DFT results

At the optB88-vdW level, antimony incorporated on the selenium sublattice (next to 3 Mo) in hexagonal MoNbSe$_4$ [P$\bar{6}$m2, hexagonal] (x_Sb = 6.25%) (remark: doubtful) shows an electronic density of states near the Fermi level (within about 0.4 eV) of 0.516 states/eV per atom. At the PBE level, neutral antisite niobium on the tantalum sublattice in hexagonal ordered Ta$_{0.5}$Nb$_{0.5}$C [P$\bar{6}$m2, hexagonal] (supercell of 36 atoms) shows an electronic density of states near the Fermi level (within about 0.4 eV) of 0.758 states/eV per atom. According to GFN1-xTB (tight binding), bismuth incorporated on the selenium sublattice (site 1 of 3) in trigonal WNbSSe$_3$ [P3m1, trigonal] (substituted fraction x = 1/12) has an electronic density of states near the Fermi level (within about 0.4 eV) of 0.539 states/eV per atom. At the PBE level, boron incorporated on the carbon sublattice in trigonal NbTi$_2$CN$_2$ [P3m1, trigonal] (substituted fraction x = 1/4) shows an electronic density of states near the Fermi level (within about 0.4 eV) of 0.405 states/eV per atom. According to r2SCAN+rVV10, a neutral vacancy on the tantalum sublattice in trigonal MoTaSSe$_3$ [P3m1, trigonal] (supercell of 24 atoms) has an electronic density of states near the Fermi level (within about 0.4 eV) of 0.234 states/eV per atom. At the WC level, hexagonal MoN [P6$_3$/mmc, hexagonal] shows an electronic density of states near the Fermi level (within about 0.4 eV) of 0.422 states/eV per atom. According to rev-vdW-DF2, a neutral W vacancy in NbWS3Te [P3m1] (24-atom cell) has an electronic density of states near the Fermi level (within about 0.4 eV) of 0.805 states/eV per atom. At the GFN1-xTB (tight binding) level, a neutral vacancy on the niobium sublattice in hexagonal MoNbS$_4$ [P$\bar{6}$m2, hexagonal] (supercell of 24 atoms) shows an electronic density of states near the Fermi level (within about 0.4 eV) of 0.483 states/eV per atom.